DFT results

Sn$_{5}$SiGe$_{6}$ (P3m1, no. 156), +1% biaxial strain in the (11-20) plane by PBEsol -> mean biaxial stress (tension positive) 0.966 GPa
Sr$_{2}$BaCl$_{6}$ (P$\bar{6}$, no. 174), -3% biaxial strain in the (0001) plane by r2SCAN -> a 7.651 Å, length of lattice vector c 4.596 Å, ρ 3.744 g/cc, average nearest-neighbor distance 2.979 Å, minimum first-shell distance around Cl 2.860 Å, maximum distance from Cl to its first-shell neighbors 3.659 Å